DFT results

Calculations on P on the Si site neighboring P on the Si site in β-Si$_{3}$N$_{4}$ in P6$_{3}$/m (charge +1, spin 1/2, about C1 symmetry, nucleus: N with 1 P at 1.69 Å and 2 Si at 1.72 to 1.76 Å, 1.69 Å from the atom with the most spin) with r²SCAN on HSE06 geometries (remark: this charge is never the stable one) yield an e²Qq/h (¹⁴N) of -2.67 MHz and a Voronoi atomic spin population ρ of 0.098 electrons.